DFT results

Formula & Space group & Method & Result \\
\hline
hexagonal Zn$_9$Ir$_{15}$Co$_8$ & P$\bar{6}$m2 & r²SCAN & density 15.39 g/cm³; energy above competing phases 32 meV/atom; cohesive energy 5.04 eV/atom; states at Fermi level 0.47 per eV per atom \\
(010)-oriented triclinic Ta$_2$Ti$_3$Zn$_2$O$_{13}$ surface & P$\bar{1}$ & r²SCAN & surface energy 1.09 J/m2 \\
cubic PdSr$_8$ & Fm$\bar{3}$m & r2SCAN+rVV10 & largest atomic moment 0.06 μB; magnetisation 0.03 T; size of the spin polarisation at Fermi level 4 % \\
triclinic Mn$_7$Y$_8$LuO$_{24}$ & P$\bar{1}$ & r2SCAN+U & formation energy -3.13 eV/atom \\